Relaxed structures from a DFT study of Sb on Zn's site in ZnTe (F-43m)

They can include metastable forms and reference structures, such as a clean host or a free molecule. Learned potentials proposed many of the starting structures, and made any amorphous part.

A periodic cell (SbTe128Zn127, net moment 1 μB), relaxed in DD-r2SCAN (12.7% exact exchange):
256
Lattice="-12.2229 12.2229 12.2229 12.2229 -12.2229 12.2229 12.2229 12.2229 -12.2229" pbc="T T T"
Zn 12.222 9.172 -9.166
Zn 9.171 12.223 -9.166
Te 13.753 7.645 -7.642
Te 10.697 10.698 -7.637
Te 7.645 13.754 -7.642
Zn 9.164 9.165 -6.116
Te 13.751 4.588 -4.585
Te 10.714 7.651 -4.596
Te 7.651 10.715 -4.596
Te 4.587 13.752 -4.584
Zn 9.22 6.029 -3.173
Zn 6.028 9.22 -3.173
Zn 15.286 6.115 -3.062
Zn 6.115 15.287 -3.062
Zn 18.337 3.061 -3.05
Zn 12.194 9.219 -3.027
Zn 9.218 12.194 -3.027
Zn 3.061 18.338 -3.05
Te 7.419 7.42 -1.833
Te 7.638 1.531 -1.528
Te 13.754 1.525 -1.527
Te 19.866 1.528 -1.529
Te 4.522 4.522 -1.544
Te 10.702 4.578 -1.535
Te 16.808 4.585 -1.527
Te 1.53 7.639 -1.528
Te 13.763 7.651 -1.547
Te 4.577 10.703 -1.535
Te 10.651 10.652 -1.484
Te 7.651 13.764 -1.547
Te 4.584 16.809 -1.527
Te 1.527 19.867 -1.529
Zn 12.34 6.029 -0.053
Zn 12.194 12.194 -0.051
Zn 6.028 12.34 -0.053
Zn 6.11 0.004 0.003
Zn 12.222 0.002 0
Zn 3.018 3.018 0.009
Zn 15.318 3.019 -0.004
Zn 9.166 3.056 0.001
Zn 6.047 6.048 -0.034
Zn 0.003 6.111 0.003
Zn 3.055 9.167 0.001
Zn 0.002 12.223 0
Zn 3.018 15.319 -0.004
Sb 8.684 8.685 0.483
Te 1.528 -1.526 1.529
Te 7.636 -1.524 1.53
Te 13.75 -1.526 1.524
Te -1.527 1.529 1.529
Te 4.585 1.53 1.532
Te 10.695 1.531 1.529
Te 16.832 1.506 1.531
Te 13.806 4.527 1.538
Te 1.529 4.585 1.532
Te 7.65 4.606 1.517
Te -1.525 7.637 1.53
Te 4.605 7.651 1.517
Te 1.53 10.695 1.528
Te 4.526 13.807 1.538
Te 1.505 16.832 1.531
Te 11 7.419 1.748
Te 7.419 11.001 1.748
Zn 6.121 3.068 3.046
Zn 3.067 6.122 3.046
Zn 6.11 -3.053 3.057
Zn 18.334 -3.056 3.055
Zn 3.057 0.001 3.059
Zn 9.164 0.004 3.057
Zn 15.283 -0.005 3.053
Zn 12.231 3.041 3.064
Zn 0 3.058 3.059
Zn 18.342 3.056 3.054
Zn 9.201 6.048 3.12
Zn -3.054 6.111 3.057
Zn 15.292 6.106 3.062
Zn 0.003 9.165 3.057
Zn 6.047 9.202 3.12
Zn 12.34 9.22 3.139
Zn 3.04 12.231 3.064
Zn 9.22 12.34 3.138
Zn -0.006 15.284 3.053
Zn 6.105 15.293 3.062
Zn -3.057 18.334 3.055
Zn 3.055 18.343 3.054
Te 7.641 -4.58 4.582
Te 4.583 -1.529 4.584
Te 10.692 -1.525 4.581
Te 16.807 -1.529 4.582
Te 1.53 1.531 4.583
Te 7.635 1.53 4.582
Te 13.759 1.517 4.589
Te 10.71 4.522 4.645
Te -1.53 4.583 4.584
Te 4.591 4.591 4.576
Te 16.817 4.578 4.589
Te -4.581 7.642 4.582
Te 1.529 7.636 4.582
Te 13.806 7.629 4.641
Te 7.65 7.651 4.562
Te -1.526 10.693 4.581
Te 4.522 10.711 4.645
Te 10.702 10.703 4.59
Te 1.516 13.76 4.589
Te 7.629 13.807 4.641
Te -1.53 16.808 4.582
Te 4.578 16.818 4.589
Zn 6.112 -6.103 6.112
Zn 12.217 -6.108 6.106
Zn 3.052 -3.05 6.115
Zn 9.166 -3.053 6.112
Zn 15.241 -3.052 6.072
Zn 0.003 0.004 6.117
Zn 6.108 0.001 6.11
Zn 12.22 -0.003 6.112
Zn 18.337 0.007 6.103
Zn 9.158 3.018 6.149
Zn -3.051 3.053 6.115
Zn 3.06 3.061 6.106
Zn 15.282 3.054 6.113
Zn -6.103 6.113 6.112
Zn 0 6.109 6.11
Zn 6.121 6.122 6.1
Zn 12.231 6.104 6.127
Zn -3.053 9.167 6.112
Zn 3.018 9.159 6.149
Zn 9.166 9.167 6.112
Zn -0.003 12.22 6.112
Zn 6.103 12.231 6.127
Zn -3.052 15.242 6.072
Zn 3.054 15.283 6.113
Zn 0.006 18.338 6.103
Te 4.586 -4.578 7.637
Te 10.696 -4.579 7.64
Te 16.749 -4.594 7.584
Te 1.528 -1.527 7.639
Te 7.638 -1.526 7.639
Te 13.747 -1.528 7.636
Te -1.528 1.529 7.639
Te 4.583 1.531 7.637
Te -4.578 4.587 7.637
Te 1.53 4.584 7.637
Te 7.635 4.585 7.638
Te -1.527 7.638 7.639
Te 4.585 7.636 7.638
Te 10.695 7.639 7.637
Te -4.58 10.697 7.64
Te 7.638 10.696 7.637
Te -1.529 13.748 7.636
Te -4.594 16.75 7.584
Te 7.636 -7.613 7.661
Te 10.696 1.506 7.661
Te 13.759 4.579 7.651
Te -7.614 7.636 7.661
Te 1.506 10.697 7.661
Te 4.578 13.76 7.651
Zn 12.22 -9.167 9.17
Zn 9.171 -6.095 9.181
Zn 15.263 -6.119 9.159
Zn 6.11 -3.051 9.168
Zn 12.224 -3.055 9.167
Zn 3.05 0.004 9.163
Zn 9.164 -0.014 9.182
Zn 15.271 0.009 9.159
Zn 0.003 3.051 9.163
Zn 6.108 3.058 9.166
Zn 12.22 3.055 9.17
Zn -3.052 6.11 9.168
Zn 3.057 6.109 9.166
Zn 9.164 6.111 9.164
Zn -6.096 9.172 9.181
Zn -0.015 9.164 9.182
Zn 6.11 9.165 9.164
Zn 12.222 9.168 9.165
Zn -9.168 12.22 9.17
Zn -3.056 12.225 9.167
Zn 3.055 12.22 9.17
Zn 9.167 12.223 9.165
Zn -6.12 15.264 9.159
Zn 0.008 15.272 9.159
Te 10.697 -7.636 10.698
Te 7.636 -4.576 10.701
Te 4.581 -1.525 10.693
Te 10.698 -1.536 10.703
Te 1.528 1.529 10.695
Te 7.638 1.529 10.694
Te 13.747 1.531 10.695
Te -1.526 4.581 10.693
Te 4.583 4.583 10.696
Te 10.692 4.587 10.693
Te -4.577 7.637 10.701
Te 1.528 7.638 10.694
Te 7.636 7.637 10.692
Te -7.637 10.698 10.698
Te -1.536 10.699 10.703
Te 4.586 10.693 10.693
Te 10.686 10.687 10.692
Zn 9.17 -9.167 12.223
Zn 6.112 -6.111 12.224
Zn 3.06 -3.058 12.226
Zn 9.169 -3.061 12.228
Zn 6.11 0 12.219
Zn -3.059 3.06 12.226
Zn 3.052 3.053 12.218
Zn 9.166 3.056 12.22
Zn -6.112 6.113 12.224
Zn -0.001 6.11 12.218
Zn 6.11 6.111 12.221
Zn 12.209 6.127 12.218
Zn -9.168 9.17 12.223
Zn -3.061 9.169 12.228
Zn 3.055 9.167 12.22
Zn 9.161 9.162 12.221
Zn 6.127 12.209 12.218
Zn 12.208 12.209 12.226
Te 7.642 -7.638 13.749
Te 1.54 -1.508 13.739
Te 7.636 -1.533 13.744
Te -1.509 1.541 13.739
Te 4.586 1.531 13.745
Te 10.696 1.528 13.747
Te 1.53 4.587 13.745
Te 7.641 4.585 13.748
Te -7.638 7.643 13.749
Te -1.534 7.637 13.744
Te 4.585 7.642 13.748
Te 4.585 -4.585 13.753
Te -4.586 4.586 13.753
Te 10.689 7.647 13.753
Te 7.646 10.69 13.753
Zn 6.112 -3.056 15.279
Zn 3.064 0.007 15.275
Zn 9.171 -0.013 15.263
Zn 0.006 3.064 15.275
Zn 6.112 3.056 15.27
Zn -3.057 6.113 15.279
Zn 3.055 6.113 15.27
Zn -0.014 9.172 15.263
Te 4.585 -1.529 16.806
Te 1.528 1.529 16.803
Te 7.636 1.506 16.781
Te -1.53 4.586 16.806
Te 4.578 4.578 16.795
Te 1.505 7.636 16.781
Te 7.637 7.637 16.805
Zn 0.008 0.008 18.342
Zn 6.114 -0.005 18.329
Zn 3.054 3.054 18.331
Zn 6.105 6.106 18.32
Zn 3.095 -3.052 18.372
Zn -3.052 3.096 18.372
Te 1.531 -1.528 19.865
Te -1.529 1.531 19.865
Te 4.578 1.517 19.853
Te 1.516 4.579 19.853
Te 1.506 1.506 22.916

A periodic cell (SbTe128Zn127, charge +2, net moment 1 μB), relaxed in r2SCAN:
256
Lattice="-12.2286 12.2286 12.2286 12.2286 -12.2286 12.2286 12.2286 12.2286 -12.2286" pbc="T T T"
Te 10.687 10.68 -7.663
Zn 12.302 12.142 -6.201
Zn 9.084 15.36 -6.201
Zn 6.117 6.114 -6.107
Zn 9.171 9.149 -6.114
Zn 15.306 9.143 -6.135
Te 10.561 13.618 -4.724
Te 7.642 4.583 -4.585
Te 10.698 7.631 -4.588
Te 16.817 7.635 -4.585
Te 7.622 10.68 -4.598
Te 13.76 10.671 -4.589
Te 7.613 16.818 -4.589
Zn 6.114 3.057 -3.057
Zn 12.228 3.057 -3.057
Zn 18.342 3.057 -3.057
Zn 3.054 6.111 -3.055
Zn 9.168 6.103 -3.053
Zn 15.288 6.103 -3.061
Zn 12.228 9.132 -3.057
Zn 6.074 15.285 -3.057
Zn 6.095 9.152 -3.045
Zn 9.084 12.142 -2.983
Te 7.642 1.53 -1.53
Te 13.756 1.531 -1.529
Te 19.871 1.529 -1.531
Te 4.585 4.585 -1.531
Te 10.7 4.583 -1.529
Te 16.814 4.583 -1.529
Te 7.639 7.635 -1.529
Te 13.758 7.631 -1.527
Te 4.578 10.696 -1.529
Te 10.696 10.67 -1.525
Te 7.613 13.753 -1.525
Te 4.574 16.816 -1.527
Zn 12.232 0.011 0.003
Zn 18.346 0.007 0
Zn 3.06 3.053 -0.011
Zn 9.174 3.054 -0.003
Zn 15.282 3.059 -0.003
Zn 6.11 6.106 0
Zn 12.224 6.103 0.003
Zn 18.339 6.114 -0.008
Zn 9.15 9.143 0.021
Zn 15.285 9.148 0
Zn 3.049 9.167 0
Zn 6.086 12.207 0.021
Zn 3.045 15.281 0.003
Zn 0.002 18.34 -0.003
Zn 6.091 18.342 0
Zn 3.056 21.396 -0.008
Zn 12.153 12.141 0.087
Zn 9.084 15.211 0.087
Te 7.641 -1.525 1.53
Te 13.756 -1.522 1.532
Te 4.589 1.529 1.521
Te 10.7 1.53 1.528
Te 16.809 1.527 1.524
Te 22.926 1.527 1.517
Te 1.53 4.587 1.517
Te 7.647 4.587 1.523
Te 13.756 4.583 1.528
Te 19.867 4.585 1.522
Te 4.586 7.644 1.524
Te 10.7 7.635 1.532
Te 16.815 7.638 1.53
Te 1.529 10.705 1.523
Te 7.638 10.695 1.533
Te 13.769 10.679 1.549
Te -1.527 13.758 1.528
Te 4.578 13.758 1.532
Te 1.526 16.813 1.528
Te 7.622 16.826 1.549
Te 4.581 19.872 1.53
Te 1.527 22.925 1.521
Te 10.696 13.753 1.558
Zn 3.077 -0.021 3.029
Zn 21.4 0 3.035
Zn 6.133 3.045 3.037
Zn -0.001 3.057 3.018
Zn 18.323 3.069 3.038
Zn 3.056 6.114 3.034
Zn -0.013 9.191 3.038
Zn 0.011 21.381 3.038
Zn 18.349 -3.051 3.063
Zn 12.24 -3.039 3.076
Zn 9.178 0 3.053
Zn 15.285 0.007 3.061
Zn 12.228 3.057 3.057
Zn 9.171 6.106 3.061
Zn 15.277 6.114 3.053
Zn 6.107 9.165 3.063
Zn 12.216 9.152 3.077
Zn 3.049 12.229 3.061
Zn 9.15 12.207 3.085
Zn -0.001 15.285 3.057
Zn 6.094 15.274 3.076
Zn -3.05 18.342 3.061
Zn 3.056 18.335 3.053
Te 7.641 -4.585 4.59
Te 13.756 -4.583 4.593
Te 4.59 -1.534 4.581
Te 10.698 -1.524 4.59
Te 16.81 -1.53 4.584
Te 1.532 1.525 4.557
Te 7.649 1.529 4.582
Te 13.754 1.529 4.586
Te 19.851 1.516 4.566
Te -1.533 4.589 4.557
Te 4.606 4.598 4.565
Te 10.701 4.584 4.586
Te 16.807 4.585 4.582
Te 7.646 7.644 4.584
Te 13.758 7.638 4.591
Te 1.541 7.663 4.565
Te -1.529 10.707 4.582
Te 4.586 10.704 4.584
Te 10.7 10.696 4.593
Te -4.582 13.756 4.591
Te 1.527 13.759 4.586
Te 7.639 13.758 4.593
Te -1.528 16.812 4.586
Te 4.58 16.815 4.591
Te 1.527 19.864 4.582
Zn 3.144 2.982 6.026
Zn -0.075 6.202 6.027
Zn 12.232 -6.112 6.125
Zn 9.178 -3.061 6.114
Zn 15.285 -3.054 6.122
Zn 6.141 -0.021 6.093
Zn 12.231 0.002 6.117
Zn 18.32 0 6.115
Zn 9.182 3.053 6.111
Zn 15.274 3.061 6.111
Zn 6.137 6.114 6.115
Zn 12.225 6.111 6.117
Zn 18.315 6.135 6.093
Zn -3.079 9.199 6.094
Zn 3.056 9.194 6.115
Zn 9.171 9.167 6.122
Zn 15.277 9.175 6.115
Zn -0.005 12.239 6.111
Zn 6.11 12.229 6.122
Zn 12.224 12.225 6.125
Zn -3.055 15.288 6.117
Zn 3.054 15.283 6.117
Zn 9.168 15.281 6.125
Zn 0.003 18.332 6.111
Zn 6.117 18.335 6.114
Te 1.67 4.728 7.5
Te 7.642 -7.644 7.645
Te 13.756 -7.644 7.645
Te 10.7 -4.586 7.645
Te 16.809 -4.591 7.642
Te 7.649 -1.533 7.643
Te 13.754 -1.529 7.644
Te 4.614 1.525 7.639
Te 10.702 1.529 7.643
Te 16.802 1.526 7.641
Te 7.654 4.587 7.641
Te 13.754 4.585 7.643
Te 10.701 7.642 7.644
Te 16.807 7.646 7.644
Te -1.533 7.672 7.639
Te 4.606 7.663 7.63
Te -4.59 10.707 7.643
Te 1.53 10.711 7.641
Te 7.647 10.705 7.642
Te -7.644 13.758 7.645
Te -1.529 13.759 7.643
Te 4.585 13.759 7.644
Te 1.527 16.811 7.643
Zn 3.144 -0.088 9.097
Zn -3.144 6.201 9.097
Zn 12.228 -9.172 9.171
Zn 9.174 -6.118 9.169
Zn 6.133 -3.077 9.16
Zn 12.228 -3.058 9.171
Zn 9.182 -0.004 9.167
Zn 15.274 -0.003 9.175
Sb 0.003 3.058 9.171
Zn 6.153 3.057 9.171
Zn 12.228 3.057 9.171
Zn 9.182 6.117 9.176
Zn 15.274 6.117 9.167
Zn 3.144 6.202 9.246
Zn -6.134 9.19 9.16
Zn -0.001 9.21 9.171
Zn 6.133 9.191 9.183
Zn 12.228 9.171 9.171
Zn -3.061 12.239 9.167
Zn 3.06 12.239 9.176
Zn 9.174 12.231 9.174
Te 10.7 -7.644 10.697
Te 7.647 -4.591 10.701
Te 13.756 -4.586 10.698
Te 4.606 -1.549 10.713
Te 10.701 -1.529 10.699
Te 7.654 1.527 10.702
Te 13.754 1.529 10.699
Te 4.614 4.589 10.704
Te 10.702 4.585 10.7
Te 7.649 7.646 10.699
Te 13.754 7.642 10.699
Te -4.607 7.663 10.712
Te 1.532 7.671 10.704
Te -7.648 10.704 10.701
Te -1.531 10.711 10.702
Te 4.589 10.707 10.699
Te 10.7 10.7 10.698
Te 1.669 1.387 10.841
Te -1.669 4.724 10.839
Zn 9.168 -9.168 12.218
Zn 12.224 -6.112 12.218
Zn 9.171 -3.054 12.221
Zn 6.136 0 12.228
Zn 12.225 0.002 12.226
Zn 9.182 3.061 12.232
Zn 6.141 6.135 12.249
Zn -3.057 9.194 12.228
Zn 3.077 9.199 12.249
Zn 9.178 9.175 12.228
Zn -6.111 12.228 12.221
Zn 3.144 3.131 12.316
Zn 0.074 6.201 12.315
Te 10.7 -4.583 13.75
Te 7.646 -1.53 13.759
Te 4.606 1.515 13.778
Te 1.532 4.589 13.786
Te 7.649 4.585 13.761
Te 4.59 7.647 13.762
Te 10.698 7.638 13.752
Te -1.542 7.663 13.777
Te 7.641 10.698 13.753
Zn 9.15 -6.094 15.258
Zn 6.107 -3.051 15.28
Zn 3.056 0 15.308
Zn 9.171 0.007 15.282
Zn -0.001 3.057 15.325
Zn 6.133 3.069 15.305
Zn -3.057 6.113 15.308
Zn 3.077 6.135 15.313
Zn -6.109 9.165 15.279
Te 7.638 -4.582 16.81
Te 4.586 -1.53 16.818
Te 1.53 1.526 16.826
Te -1.531 4.587 16.826
Te 4.589 4.585 16.821
Te 7.641 7.639 16.813
Zn 6.11 0.007 18.343
Zn 3.06 3.061 18.354
Te 1.527 -1.529 19.874
Te -1.529 1.529 19.874
Zn 3.054 0.002 21.397
Te 1.527 1.529 22.926
Zn 0.003 -0.004 24.446

A periodic cell (SbTe128Zn127, charge +1), relaxed in r2SCAN:
256
Lattice="-12.2286 12.2286 12.2286 12.2286 -12.2286 12.2286 12.2286 12.2286 -12.2286" pbc="T T T"
Zn 12.225 12.22 -12.22
Te 13.757 10.697 -10.697
Zn 12.228 9.171 -9.171
Zn 9.176 12.23 -9.17
Te 7.647 7.641 -7.641
Te 13.757 7.646 -7.646
Te 10.699 10.697 -7.646
Te 7.647 13.759 -7.643
Zn 6.13 6.111 -6.111
Zn 12.225 6.122 -6.122
Zn 18.327 6.103 -6.103
Zn 9.176 9.173 -6.113
Zn 15.281 9.169 -6.113
Zn 6.129 12.239 -6.103
Zn 12.231 12.22 -6.122
Te 7.649 4.582 -4.582
Te 13.758 4.598 -4.599
Te 19.87 4.584 -4.584
Te 10.7 7.644 -4.586
Te 16.809 7.643 -4.583
Te 7.647 10.699 -4.583
Te 13.756 10.698 -4.586
Te 10.698 13.744 -4.599
Te 4.586 13.758 -4.584
Te 7.639 16.81 -4.592
Te 4.622 7.632 -4.549
Zn 6.112 3.059 -3.059
Zn 12.221 3.083 -3.083
Zn 18.34 3.055 -3.055
Zn 9.173 6.119 -3.058
Zn 15.28 6.116 -3.056
Zn 12.228 9.171 -3.057
Zn 9.176 12.226 -3.056
Zn 6.116 15.287 -3.055
Zn 3.055 18.348 -3.056
Zn 3.06 6.111 -3.04
Zn 6.14 9.179 -3.031
Zn 3.068 12.239 -3.041
Te 13.768 1.565 -1.565
Te 1.529 1.515 -1.515
Te 7.641 1.53 -1.53
Te 19.878 1.532 -1.532
Te 4.589 4.582 -1.522
Te 10.7 4.59 -1.531
Te 16.817 4.592 -1.532
Te 1.53 7.641 -1.524
Te 7.655 7.641 -1.515
Te 13.755 7.643 -1.528
Te 4.588 10.699 -1.524
Te 10.701 10.699 -1.528
Te 1.527 13.759 -1.524
Te 7.639 13.75 -1.532
Te 4.578 16.811 -1.532
Te 1.527 19.873 -1.528
Zn 12.188 0.079 -0.079
Zn 6.098 0.011 -0.011
Zn 18.359 0.003 -0.003
Zn 3.052 3.057 0.002
Zn 9.16 3.073 -0.011
Zn 15.289 3.074 -0.003
Zn -0.002 6.112 0.005
Zn 6.113 6.119 0.002
Zn 12.226 6.119 -0.002
Zn 3.058 9.173 0.005
Zn 9.179 9.174 0.008
Zn 15.277 9.168 0.008
Zn 0.001 12.23 0.005
Zn 6.114 12.226 0.005
Zn 12.23 12.224 -0.001
Zn 3.055 15.286 0.005
Zn 9.168 15.269 -0.003
Zn 6.097 18.339 -0.003
Zn 0.002 18.351 0.008
Zn 3.052 21.402 -0.001
Te 13.935 -1.35 1.35
Te 7.627 -1.526 1.526
Te 19.876 -1.527 1.527
Te -1.528 1.528 1.53
Te 4.581 1.531 1.529
Te 10.697 1.544 1.526
Te 16.85 1.565 1.518
Te 1.526 4.586 1.529
Te 7.64 4.59 1.529
Te 13.758 4.59 1.527
Te -1.526 7.646 1.528
Te 4.584 7.644 1.529
Te 10.703 7.642 1.532
Te 1.525 10.697 1.528
Te 7.643 10.699 1.53
Te 13.754 10.7 1.532
Te 4.572 13.744 1.528
Te -1.527 13.756 1.529
Te 10.698 13.752 1.527
Te 1.527 16.815 1.53
Te 7.606 16.777 1.518
Te -1.53 19.874 1.532
Te 4.58 19.87 1.527
Zn 9.091 0.079 3.018
Zn 6.087 3.083 3.05
Zn 6.093 -3.057 3.057
Sb 12.228 -3.058 3.058
Zn 18.363 -3.057 3.057
Zn 3.052 0.001 3.055
Zn 15.365 0.079 3.097
Zn -0.001 3.057 3.057
Zn 12.228 3.078 3.057
Zn 18.369 3.083 3.065
Zn -3.05 6.122 3.06
Zn 3.049 6.122 3.054
Zn 9.169 6.119 3.055
Zn 15.287 6.119 3.059
Zn -0.001 9.171 3.057
Zn 6.114 9.171 3.057
Zn 12.228 9.171 3.057
Zn -3.05 12.22 3.054
Zn 3.049 12.22 3.06
Zn 9.169 12.224 3.059
Zn -0.001 15.286 3.057
Zn 6.087 15.259 3.065
Zn -3.053 18.341 3.055
Zn 3.052 18.341 3.059
Te 7.627 -4.589 4.589
Te 4.58 -1.527 4.587
Te 16.83 -1.526 4.589
Te 1.527 1.528 4.584
Te 13.759 1.544 4.589
Te 7.605 1.565 4.597
Te -1.528 4.586 4.585
Te 4.572 4.598 4.587
Te 10.698 4.59 4.587
Te 16.816 4.59 4.585
Te -4.586 7.644 4.585
Te 1.525 7.646 4.586
Te 7.643 7.643 4.584
Te 13.754 7.642 4.583
Te -1.526 10.697 4.586
Te 4.584 10.698 4.585
Te 10.703 10.7 4.583
Te -4.573 13.744 4.587
Te 1.526 13.756 4.585
Te 7.64 13.752 4.585
Te -1.529 16.815 4.584
Te 4.581 16.812 4.585
Te 13.936 -4.765 4.765
Te 10.52 -1.35 4.765
Zn 6.097 0.003 6.118
Zn -3.053 3.057 6.112
Zn 3.055 3.056 6.109
Zn 9.168 3.073 6.118
Zn 15.296 3.072 6.125
Zn -6.114 6.119 6.112
Zn 0.001 6.112 6.11
Zn 6.114 6.116 6.11
Zn 12.23 6.119 6.116
Zn -3.059 9.173 6.11
Zn 3.058 9.169 6.11
Zn 9.179 9.168 6.106
Zn 15.277 9.174 6.106
Zn -0.002 12.23 6.11
Zn 6.113 12.223 6.112
Zn 12.226 12.224 6.116
Zn -3.056 15.286 6.109
Zn 3.052 15.285 6.112
Zn 9.16 15.27 6.125
Zn 12.189 -6.194 6.194
Zn 9.091 -3.097 6.194
Zn 15.365 -3.018 6.194
Zn 12.268 0.079 6.194
Te 4.578 1.532 7.647
Te 1.527 4.583 7.639
Te 7.639 4.592 7.647
Te 13.756 4.59 7.646
Te -1.531 7.641 7.638
Te 4.588 7.643 7.639
Te 10.701 7.643 7.642
Te 16.801 7.641 7.63
Te -4.589 10.699 7.639
Te 1.53 10.701 7.638
Te 7.655 10.701 7.63
Te 13.755 10.699 7.642
Te -7.64 13.75 7.647
Te -1.528 13.759 7.639
Te 4.589 13.761 7.636
Te 10.7 13.752 7.645
Te 13.768 -7.68 7.68
Te 10.697 -4.589 7.659
Te 7.606 -1.518 7.68
Te 13.759 -1.526 7.659
Te 10.689 1.565 7.68
Zn 0.007 3.03 9.145
Zn -6.141 9.179 9.145
Zn 6.14 9.164 9.145
Zn 12.221 -9.198 9.198
Zn 9.16 -6.126 9.187
Zn 6.087 -3.065 9.198
Zn 12.228 -3.057 9.192
Zn 3.055 -0.005 9.171
Zn 9.168 0.003 9.188
Zn 6.116 3.055 9.17
Zn 12.235 3.083 9.198
Zn -3.061 6.111 9.155
Zn 3.068 6.103 9.156
Zn 9.176 6.116 9.171
Zn -0.001 9.171 9.151
Zn 12.228 9.171 9.172
Zn -3.069 12.239 9.156
Zn 3.06 12.232 9.155
Zn 9.173 12.223 9.172
Te 10.7 -7.646 10.705
Te 7.64 -4.585 10.705
Te 4.572 -1.528 10.713
Te 10.698 -1.527 10.705
Te 1.527 1.524 10.698
Te 7.639 1.532 10.707
Te -1.54 4.549 10.663
Te 4.587 4.584 10.699
Te 10.698 4.598 10.713
Te -4.623 7.632 10.663
Te 1.531 7.64 10.684
Te 7.647 7.643 10.698
Te -7.648 10.699 10.698
Te -1.532 10.703 10.684
Te 4.622 10.711 10.664
Te 10.7 10.698 10.701
Zn 0.039 6.034 12.149
Zn 3.136 9.131 12.149
Zn -3.137 9.211 12.149
Zn 9.173 -9.172 12.234
Zn 6.113 -6.113 12.234
Zn 9.169 -3.059 12.233
Zn 6.114 -0.005 12.231
Zn 3.068 3.041 12.218
Zn 9.176 3.056 12.231
Zn 6.129 6.103 12.218
Zn 9.176 9.169 12.227
Te -1.708 7.464 13.578
Te 7.655 -7.63 13.756
Te 4.584 -4.585 13.759
Te 7.643 -1.53 13.758
Te 4.588 1.524 13.758
Te 1.531 4.57 13.755
Te 7.647 4.583 13.758
Te 4.601 7.64 13.755
Zn 3.136 6.034 15.246
Zn 6.114 -3.057 15.286
Zn 3.058 -0.005 15.284
Zn -0.001 3.036 15.286
Zn 6.14 3.03 15.279
Zn -3.137 6.035 15.325
Te 4.584 -1.529 16.813
Te 1.529 1.524 16.816
Te 4.622 4.549 16.825
Te -1.532 4.57 16.817
Zn 6.113 -0.002 18.338
Zn 3.06 3.04 18.346
Zn 3.052 -0.002 21.4
